LAK on r2SCAN geometries gives an O atom (bonded to 1 In, 1 Ga and 1 Zn; to 2 In and 1 Ga without the defect; 2.34 Å from the defect) at an O vacancy (charge +2; the missing O was bonded to 2 Ga and 2 Zn; nearest metals Zn at 1.8 Å, Zn at 2.5 Å, Ga at 2.5 Å, Ga at 2.6 Å and Zn at 3.5 Å) in amorphous InGaZnO4 of low density (5.24 g/cm³) (remark: such values missed their lab check; a learned potential made the glass; includes a lasting rearrangement of the glass) a C_Q (e²qQ/h) of ¹⁷O of 5.46 MHz.